Simulation summary

Within DFT (PBEsol), CdRu₂Al₃ (No. 123) is found to have a lowest optical phonon frequency at Γ (imaginary shown as negative) of 71.09 1/cm.
Ge₃Si (No. 115) (at a pressure of 2 GPa) was studied in DFT (PBEsol), where its lowest optical phonon frequency at Γ (imaginary shown as negative) equals 75.67 1/cm.
Within DFT (PBEsol), SrZrPt₂Zn₂ (No. 164) is found to have a lowest optical phonon frequency at Γ (imaginary shown as negative) of 65.91 1/cm, a phonon-limited basal-plane resistivity at room temperature of 27.86 μΩ-cm, a c-axis resistivity due to electron-phonon scattering at room temperature of 112.3 μΩ-cm, an electron-phonon coupling strength λ of 0.662 and an electronic mean free path ℓ at room temperature of 3.674 nm.
Within DFT (PBEsol), CaY₃Pt₄Zn₂ (No. 5) is found to have a lowest optical phonon frequency at Γ (imaginary shown as negative) of 75.37 1/cm.
Within DFT (r2SCAN), Ga₃Al₂N₄Sb (No. 160) is found to have a lowest optical phonon frequency at Γ (imaginary shown as negative) of 38.01 1/cm.
YScAl2N4 (R3m) was studied in DFT (PBEsol), where its lowest optical phonon frequency at Γ (imaginary shown as negative) equals 130.0 1/cm.
Hf₃Pd (No. 123) was studied in PET-OMat-S (machine-learned potential), where its lowest optical phonon frequency at Γ (imaginary shown as negative) equals 88.04 1/cm.
hexagonal lithium phosphide (No. 194) (at a pressure of 12 GPa) was studied in DFT (PBEsol), where its lowest optical phonon frequency at Γ (imaginary shown as negative) equals 137.3 1/cm.
Within DFT (LDA), L21 TiPd₂In is found to have a lowest optical phonon frequency at Γ (imaginary shown as negative) of 95.40 1/cm.
Within DFT (PBEsol), AgCuTl2S4 (I-42m) (+1.2% biaxial strain in the (001) plane) is found to have a lowest optical phonon frequency at Γ (imaginary shown as negative) of 43.63 1/cm.
Within DFT (r2SCAN), Ca3PbF8 (Pm-3m) (+0.8% biaxial strain in the (001) plane) is found to have a lowest optical phonon frequency at Γ (imaginary shown as negative) of 103.3 1/cm, a mean high-frequency relative permittivity of 2.445, an isotropically averaged refractive index n(λ → ∞) of 1.564 and a birefringence n∥ − n⊥ relative to the optic axis of -0.005.
Within DFT (r2SCAN), L12 PtPd₃ (biaxially strained by -3% in the (001) plane) is found to have a lowest optical phonon frequency at Γ (imaginary shown as negative) of 123.7 1/cm.